Calculated properties

According to RPBE, the Pd3Si-terminated Fe2P-type Pd2Si(0001) / 7.4 O atoms per nm² / Pd3Si2-terminated Fe2P-type Pd2Si(0001) junction (sequence from the lowest layer up, close-packed rows parallel, top and bottom leads aligned) (remark: the same calculation in r2SCAN missed its lab check; an idealized interface; the parted faces rebuild; a lower structure may exist) has a W$_{sep}$ at the weakest cut of 1.30 J m⁻².